| Crystal | Case | Theory | Remark | Molecular adsorption energy (negative if bound) [eV] |
|---|---|---|---|---|
| methylated a-SiO2 slab modeling SiOCH, bearing 2.8 Si-CH3 groups and 1.4 OH groups per nm² | tris(acetylacetonato)ruthenium adsorbed on a full inhibitor layer of acetic acid (bound by AcOH + OH* → C2H3O2* + H2O; 0.7 per nm²), 1.45 nm² of surface per supercell | r²SCAN+rVV10 | not checked against measurements; crowded by its periodic images; one patch of a glass that a learned potential made; the slab may have a lower form | -1.03 |
| clean copper (111) surface | HfCl4 adsorbed on a full inhibitor layer of butylphosphonic acid (bound by BuPO3H2 → PC4H10O3* + ½ H2; 5.4 per nm²), 1.48 nm² of surface per supercell | optB88-vdW//r²SCAN+rVV10 | not checked against measurements | -0.43 |
| Ge(100)-(2×1), with one H on each dimer atom | BCl3 adsorbed, 1.28 nm² cell | optB88-vdW//r²SCAN+rVV10 | not checked against measurements | -0.39 |
| 4H-SiC(0001):H (one Si–H bond per topmost Si) | butanethiol adsorbed, 0.98 nm² of surface per supercell | r²SCAN+rVV10 | not checked against measurements; on the hexagonally stacked one of this polytype's two terraces | -0.37 |